Calculated properties

| Formula | Symmetry | Theory | Result |
|---|---|---|---|
| W$_2$Mo | Fmmm, no. 69 | r²SCAN | unscreened plasma energy of free electrons 7.53 eV; least unscreened plasma energy over polarisations 7.22 eV; lowest plasmon 10.62 eV; sunlight absorbed by an opaque piece 37 %; daylight through a 10 nm film 16 %; width of hyperbolic range 0.00 eV |
| Rh$_6$CuGa$_5$ | Cmmm, no. 65 | r²SCAN | interband ε2 (3 eV) 13; interband ε2 (5 eV) 4.9 |
| Nb2CoB2 | Immm | r²SCAN | formation energy -0.64 eV per atom |
| Tl$_2$MnGaO$_6$ | P1, no. 1 | r²SCAN | formation energy -1.38 eV per atom |
| Cs$_2$LiCuF$_6$ | P$\bar{3}$m1, no. 164 | r²SCAN | net magnetic moment 0.20 μB per atom |
| CsAgO | I4/mmm, no. 139 | r2SCAN+rVV10 | elastic constant (C11) 43.0 GPa; elastic constant (C12) 18.7 GPa; elastic constant (C13) 15.4 GPa; elastic constant (C33) 55.2 GPa; elastic constant (C44) 5.6 GPa; elastic constant (C66) 12.8 GPa |
| Sr$_8$Co$_4$Fe$_4$O$_{23}$ | Imm2, no. 44 | HSE06 | sizes of the largest moments within atomic spheres (Fe) 3.58 μB; sizes of the largest moments within atomic spheres (Co) 2.96 μB; sizes of the largest moments within atomic spheres (O) 0.19 μB |
| Mg$_4$HfIn$_7$ | P$\bar{3}$m1, no. 164 | r²SCAN | nearest neighbours (Mg–In) 3.06 Å; nearest neighbours (Hf–In) 3.11 Å |
| In$_2$IrO$_6$ | Pnnm, no. 58 | r²SCAN | bulk over shear modulus 2.65; longitudinal sound speed 4.97 km/s; transverse sound speed 2.49 km/s; mean sound speed 2.79 km/s; Debye temperature 351 K; minimum lattice thermal conductivity 0.99 W/(m K) |
| ZrNi5B2 | Immm | r²SCAN | elastic constant (C44) 78.3 GPa; elastic constant (C55) 186 GPa; elastic constant (C66) 139 GPa |
| PS$_2$F | Pnna, no. 52 | r2SCAN+rVV10 | elastic constant (C44) 4.5 GPa; elastic constant (C55) 2.6 GPa; elastic constant (C66) 3.1 GPa |
| HgSnF$_6$ | R$\bar{3}$, no. 148 | r2SCAN shifted to the HSE06 gap | onset of direct absorption at 1 per μm 5.51 eV; calculated onset above band gap 1.01 eV; onset of direct absorption at 10 per μm 6.13 eV; direct absorption at 589 nm 0.00 per μm; efficiency of an ideal solar cell 0.5 μm thick by direct absorption 0.0 % |
| Li$_2$AlO(BO$_3$) | P2$_1$/c, no. 14 | r²SCAN | quadrupole coupling size (B) 2.68 MHz; highest NQR line (B) 1.37 MHz |
| cubic perovskite RbPaO$_3$ | - | r²SCAN | field gradient Vzz (Rb) 0.00 ×10²¹ V/m²; field gradient Vzz (Pa) 0.00 ×10²¹ V/m²; field gradient Vzz (O) 0.41 ×10²¹ V/m²; field gradient's asymmetry (O) 0.00; quadrupole coupling size (O) 0.252 MHz; highest NQR line (O) 0.075 MHz |
| 6H-perovskite NaBa$_3$Ir$_2$O$_9$ | - | r²SCAN | electrons per atom (filled shells, Ba 5p) 5.9; band centre from the valence band top (filled shells, Ba 5p) -11.97 eV; electrons per atom (filled shells, Ir 5d) 6.2; band centre from the valence band top (filled shells, Ir 5d) -5.21 eV; electrons per atom (filled shells, O 2p) 5.0; band centre from the valence band top (filled shells, O 2p) -3.37 eV |
| La$_5$Ga$_3$ | I4/mcm, no. 140 | r²SCAN | nearest neighbours (Ga–Ga) 2.61 Å; nearest neighbours (La–Ga) 3.25 Å |
| La6SnSb | P4/mmm | r²SCAN | electrons per atom (filled shells, La 5d) 2.3; band centre from the Fermi level (filled shells, La 5d) -1.24 eV; electrons per atom (filled shells, La 4f) 0.1; band centre from the Fermi level (filled shells, La 4f) -0.89 eV; electrons per atom (filled shells, Sn 5s) 1.3; band centre from the Fermi level (filled shells, Sn 5s) -7.08 eV |
| ScAgZnSn | Pmmm, no. 47 | r²SCAN | field gradient Vzz (Sc) 0.48 ×10²¹ V/m²; field gradient's asymmetry (Sc) 0.73; quadrupole coupling size (Sc) 2.54 MHz; highest NQR line (Sc) 0.513 MHz; field gradient Vzz (Ag) -1.29 ×10²¹ V/m²; field gradient's asymmetry (Ag) 0.92 |
| LaCo$_2$Cu | Pmmn, no. 59 | r²SCAN | mean Bader charge (La) 1.33 e; mean Bader charge (Co) -0.41 e; mean Bader charge (Cu) -0.52 e |
| CoTi$_2$S$_4$ | C2/m, no. 12 | r²SCAN | net magnetic moment 0.00 μB per atom |
| BaPdCuGa | R3m, no. 160 | r²SCAN | nearest neighbours (Pd–Ga) 2.55 Å; nearest neighbours (Cu–Ga) 2.56 Å; nearest neighbours (Ba–Cu) 3.15 Å |
| Ba$_8$PN$_3$I$_4$ | R$\bar{3}$m, no. 166 | r2SCAN+rVV10 | calculated band gap with spin-orbit coupling 1.21 eV |
| Sr$_3$Pd$_2$Ag$_2$Ge$_4$ | Immm, no. 71 | r²SCAN | unscreened plasma energy of free electrons 3.85 eV; least unscreened plasma energy over polarisations 2.11 eV; lowest plasmon 12.40 eV; plasmonic quality −ε1/ε2 at 633 nm 0.43; sunlight absorbed by an opaque piece 46 %; daylight through a 10 nm film 45 % |
| HfZr$_2$Ni$_2$Pt$_2$As$_4$ | Pm, no. 6 | r²SCAN | field gradient Vzz (Hf) 10.6 ×10²¹ V/m²; field gradient's asymmetry (Hf) 0.85; quadrupole coupling size (Hf) 864 MHz; highest NQR line (Hf) 171 MHz |